DFT results

r2SCAN+rVV10 with PBEsol's Born charges and ε∞ gives Be-substituted rocksalt MgO (6 Be_Mg per 16-f.u. cell) (minimum-energy configuration among those sampled, fully optimized, P1 symmetry, a ≤ b ≤ c in pseudocubic notation, monodomain, clamped-cell response at 0 K) (remark: this method missed its lab check; the rock-salt cell is probably only metastable; the rock-salt cell is far from its ideal form; r2SCAN+rVV10 misses the rise in permittivity seen in real (Be,Mg)O films) a ⟨εs⟩ of 11.1, a static k-value in the a direction of 8.21, a static dielectric constant along b of 6.97 and a static permittivity εc of 18.0.
GGA-PBEsol predicts that monoclinic ZrO₂ (P21/c) (σ = 0) has a mean static relative permittivity at constant strain of 20.6, a smallest principal component of the clamped static dielectric tensor of 16.9, an ε2^S (static, ε1^S ≤ ε2^S ≤ ε3^S, principal values) of 21.5 and a highest principal static k value at fixed strain of 23.5.
r2SCAN+rVV10 predicts that Ce-substituted ZrO₂ with the tetragonal P42/nmc structure and an Ce cation fraction of 9.38% (zero pressure, one Zr₂₉Ce₃O₆₄ SQS) (remark: this method missed its lab check) has a mean static relative permittivity at constant strain of 45.2, a smallest principal component of the clamped static dielectric tensor of 20.5, an ε2^S (static, ε1^S ≤ ε2^S ≤ ε3^S, principal values) of 55.3 and a highest principal static k value at fixed strain of 59.8.
r2SCAN+rVV10 gives the P21/c monoclinic phase of HfO₂ with Sc dopants at 6.25% of cation sites and charge-neutralizing O vacancies at 1.56% of sites (on a (001) polar-phase template at -3% epitaxial strain, in its own energetically favored orientation, one Hf₃₀Sc₂O₆₃ quasirandom configuration) (remark: not checked against measurements) a mean static relative permittivity at constant strain of 16.1, a static εzz at fixed strain, z along the film normal, the long axis along z and the twofold axis normal to z of 14.4, a mean optical dielectric constant of 4.60, a smallest principal component of the clamped static dielectric tensor of 13.9, an ε2^S (static, ε1^S ≤ ε2^S ≤ ε3^S, principal values) of 16.8 and a highest principal static k value at fixed strain of 17.7.